Simulation summary

We ran PBE+D3 on Na2LuAgI6 [Fm-3m, No. 225] and found that its theoretical band gap is 2.03 eV.
We ran PBE on L10 NiFe [P4/mmm, No. 123] (started as P4/mmm) and found that its theoretical band gap is 0.00 eV.
We ran PBEsol on HfMoN2 [P-6m2] (+1.5% biaxial strain in the (11-20) plane, other dimensions held) and found that its theoretical band gap is 0.00 eV.
We ran revTPSS on WReS2Se2 [P-6m2] and found that its theoretical band gap is 0.00 eV.